Calculated properties

crystal, symmetry, functional, lowest q = 0 optical phonon frequency ν_opt (minus sign if imaginary) [cm-1]
Sr₂IrRuFe₂Ge₄, "C222, orthorhombic", PET-OMat-S (machine-learned potential), 70.65